DFT results

Calculations on a complex of a C atom occupying a N lattice site and a B atom occupying an Al lattice site in wurtzite aluminum nitride (charge +2, spin 1/2, about Cs symmetry, nucleus: N with 1 B at 1.51 Å and 3 Al at 1.92 to 2.00 Å, 2.57 Å from the atom with the most spin, mean of 2 alike) with HSE06 (remark: the sign means little, as η is near 1) yield a quadrupole coupling eQVzz/h of ¹⁴N of -1.21 MHz and a field-gradient asymmetry η of 0.92.